We ran HISS on F on O's site in amorphous In-Ga-Zn oxide (In:Ga:Zn = 3:2:1) (at an O site originally bonded to Ga at 1.98 Å, Ga at 2.11 Å, In at 2.12 Å, In at 2.19 Å, Fermi level at the conduction band minimum, against ½F2 and ½O2) (remark: a learned potential made the glass; not checked against measurements; one site in one model; in a larger cell the conduction band may take its electrons) and found that its defect formation energy E^f[X^q] for q = -1 is 0.94 eV.